DFT results

When Pd5B2 in C2/c is calculated with DFT (r2SCAN), the mass per unit volume is 10.56 g/cm3, the energy above the lowest-energy combination of other phases is 8 meV/atom, the cohesive energy Ec is 4.95 eV/atom and the electronic DOS g(EF) is 0.31 per eV per atom. Experiment gives it a density of 10.684 g/cm³ (X-ray).